Compound, Case, Method, Remark, Result
*Al(CH₃CH(CH₂)CH₃)3Cl + *RhCl₂ → *Al(CH₃CH(CH₂)CH₃)2Cl + *Rh(CH₃CH(CH₂)CH₃)Cl₂ over RhAl(110) (Al/Rh-terminated), -, harmonic transition-state theory on r²SCAN+rVV10//rev-vdW-DF2, the same calculation in rev-vdW-DF2 missed its lab check on barriers; a much lower path may exist; further bonds break past the saddle, "log10 of the forward rate coefficient in s⁻¹ per surface site at 200 °C, for unit coverages of the reactants -0.8; log10 of the forward rate coefficient in s⁻¹ per surface site at 300 °C, for unit coverages of the reactants 1.6; log10 of the forward rate coefficient in s⁻¹ per surface site at 400 °C, for unit coverages of the reactants 3.4"
reaction Ru(cod)* + O* → Ru(cyclo[CCH2CH2CHCHCH2CH2CH])* + OH* on Ru(0001), "cod: 1,5-cyclooctadiene", harmonic transition-state theory on rev-vdW-DF2, this method missed its lab check on barriers, "log10 of the forward rate coefficient in s⁻¹ per surface site at 200 °C, for unit coverages of the reactants 1.7; log10 of the forward rate coefficient in s⁻¹ per surface site at 300 °C, for unit coverages of the reactants 3.7; log10 of the forward rate coefficient in s⁻¹ per surface site at 400 °C, for unit coverages of the reactants 5.0; log10 of the reverse reaction rate per site in s⁻¹ at unit coverages and 300 °C 5.5"
scission of surface-bound CC(CF₃)O into surface-bound CF₃CO and a carbon adatom on Ir(211), -, harmonic transition-state theory on rev-vdW-DF2, this method missed its lab check on barriers, log10 k_fwd (s⁻¹) at 200 °C 3.0; log10 k_fwd (s⁻¹) at 300 °C 4.8; log10 k_fwd (s⁻¹) at 400 °C 6.0; log10 of the reverse reaction rate per site in s⁻¹ at unit coverages and 300 °C 2.2
conversion of adsorbed CH₃C(O)₂CHC(C)O and adsorbed oxygen into adsorbed CH₃C(O)₂CC(C)O and adsorbed OH on Mo(110), -, harmonic transition-state theory on optB88-vdW//rev-vdW-DF2, the same calculation in rev-vdW-DF2 missed its lab check on barriers, "log10 of the forward rate coefficient in s⁻¹ per surface site at 200 °C, for unit coverages of the reactants -8.7; log10 of the forward rate coefficient in s⁻¹ per surface site at 300 °C, for unit coverages of the reactants -4.9; log10 of the forward rate coefficient in s⁻¹ per surface site at 400 °C, for unit coverages of the reactants -2.1; log10 of the reverse reaction rate per site in s⁻¹ at unit coverages and 300 °C 6.8"
dissociation of adsorbed PO into adsorbed O and P on Rh(111), -, harmonic transition-state theory on optB88-vdW//rev-vdW-DF2, the same calculation in rev-vdW-DF2 missed its lab check on barriers, log10 k_fwd (s⁻¹) at 200 °C -1.5; log10 k_fwd (s⁻¹) at 300 °C 1.0; log10 k_fwd (s⁻¹) at 400 °C 2.7; log10 of the reverse reaction rate per site in s⁻¹ at unit coverages and 300 °C 3.2
surface reaction Al(CH₃)₂BrCl* + TaBr₄* ⟶ Ta(CH₃)Br₄* + Al(CH₃)BrCl* on the Al-terminated Al₃Ta(110) slab, -, harmonic transition-state theory on r²SCAN+rVV10//rev-vdW-DF2, "the same calculation in rev-vdW-DF2 missed its lab check on barriers; only an estimate, as no saddle converged", "log10 of the forward rate coefficient in s⁻¹ per surface site at 200 °C, for unit coverages of the reactants -8.2; log10 of the forward rate coefficient in s⁻¹ per surface site at 300 °C, for unit coverages of the reactants -4.6; log10 of the forward rate coefficient in s⁻¹ per surface site at 400 °C, for unit coverages of the reactants -2.2; log10 of the reverse reaction rate per site in s⁻¹ at unit coverages and 300 °C -1.9"